{"formula": "Ge substituted for one Ta atom 3.7 Å beneath the N-terminated (10-11) surface of ε-TaN", "xc": "BEEF-vdW on rescaled rev-vdW-DF2 geometries", "remark": "the same calculation in rev-vdW-DF2 missed its lab check on pure metals; metastable, as a structure with a displaced host atom lies lower", "substitution energy (Ge taken from solid Ge, Ta returned to solid Ta) [eV]": 5.22}